When Ba2Cu2RhF12 (P-1) is calculated with r²SCAN, the energy above the convex hull is 0.0 meV atom⁻¹, the cohesive energy is 4.35 eV atom⁻¹ and the mass density is 5.34 g/cm³.
When α-FeSO4 is calculated with r²SCAN+U, the one-dimensional rms displacement of Fe atoms at 298 K is 0.085 Å, the one-dimensional rms displacement of S atoms at 298 K is 0.073 Å and the one-dimensional rms displacement of O atoms at 298 K is 0.096 Å.
When NbBO4 (I41/amd) is calculated with r²SCAN, the ν of the strongest IR band is 819 cm⁻¹, the absolute infrared intensity of the most intense band is 3316 km/mol, the total infrared intensity is 9206 km/mol and the highest polar longitudinal optical phonon frequency is 1143 cm⁻¹.
When AgPO3 (P2_1/c) is calculated with r²SCAN (remark: without LO-TO splitting), the top zone-centre optical mode is 1238 cm⁻¹.
We ran r²SCAN on Ga2TeS2 (I4_1md) and found that its fixed-lattice dE_CBM/dT at room temperature is -0.40 meV/K, its fixed-lattice zero-point renormalisation of the conduction band edge is -66 meV and its CBM renormalization at room temperature without thermal expansion is -148 meV.
We ran r²SCAN on the XPS Al 2p signal of beta-Al2TiO5 (Cmcm) (reference: aluminium, in space group 225) and found that its binding energy relative to the valence band maximum is 71.85 eV, its core-level shift is -0.85 eV, its core-level binding energy shift due to initial-state effects is -3.08 eV and its final-state part of the XPS binding energy shift is 2.23 eV.
We ran r²SCAN on A7 P (R-3m) and found that its electron-phonon coupling strength is 0.46, its proportion of the total e-ph coupling strength λ carried by the three lowest-lying branches is 64 %, its superconducting Tc is 0.90 K, its anisotropic Tc is 1.4 K, its Tc (McMillan) is 1.1 K and its Allen–Dynes Tc is 1.1 K.
We ran r²SCAN and HSE06 on SrCuF4 (Cmc2_1) and found that its maximum longitudinal piezoelectric coefficient e33* is 0.36 C m⁻², its maximum longitudinal piezoelectric strain coefficient is 8.2 pC/N, its maximum shear piezoelectric coefficient d is 21.2 pC/N, its absolute hydrostatic piezoelectric constant dh is 1.0 pC/N, its maximum g33 over all directions is 89.9 mV m/N and its largest squared thickness coupling factor is 1.6 %.
We ran r²SCAN+rVV10 on Ba4In2Se2S5 (P4/mbm) (evaluated at temperature T = 600 K) and found that its lattice contribution to the thermal conductivity parallel to a is 0.73 W/m·K, its κL,b is 0.73 W/m·K and its lattice thermal conductivity along the c axis is 0.75 W/m·K.
We ran r²SCAN on Mg2HgZn2Se5 (I-4m2) and found that its powder SHG coefficient is 21.6 pm/V, its largest second-harmonic generation d coefficient for all-parallel polarisations is 29.5 pm/V and its Miller coefficient is 0.169 pm/V.
When RhPO4 (Imma) is calculated with r²SCAN, the O a-axis RMS displacement at 298 K is 0.084 Å, the root mean square displacement (RMSD) of O along the crystallographic b axis at 298 K is 0.074 Å and the square root of the c-axis mean-square displacement (MSD) of O at 298 K is 0.077 Å.
When electron transport in AgAuTe4 (P2/c) is calculated with r²SCAN + SOC (remark: The undoped crystal's own electrons and holes change the coefficient by 10 μV/K or more up to 10¹⁹ per cm³ at 300 K, up to 10²⁰ at 600 K and up to 10²⁰ at 900 K, and the second set's often at heavier doping and lower temperature too. Those values, of which some even have their sign reversed, hang on the overlap, and on giving electrons and holes the same relaxation time. r2SCAN can close a real gap. HSE06 gives these bands a gap of 0.05 eV), the 300 K Seebeck coefficient when doped to 1e+18 carriers per cubic centimeter is 2 uV/K, the 300 K Seebeck coefficient when doped to 1e+19 carriers per cubic centimeter is -9 uV/K, the 300 K Seebeck coefficient when doped to 1e+20 carriers per cubic centimeter is -67 uV/K and the 300 K Seebeck coefficient when doped to 1e+21 carriers per cubic centimeter is -39 uV/K.